Simulation summary

DFT (LDA) run on Fe₈CoRhPt₂ (C2/m) (remark: doubtful: it includes the strain energy of another functional's geometry) finished: energy of mixing from Fe4RhPt and Fe4CoPt in the Cmmm structure = -4.257 meV/atom